## Fe9Al2Ga (C2/m), ordered Immm structure
HSE06 results
remark: doubtful: the cells may be in different spin or electronic states, so their differences needn't come from the stated change
net magnetic moment: 2.02 μB/atom

## Pu (P6_3/m)
LDA results
remark: doubtful
net magnetic moment: 2.03 μB/atom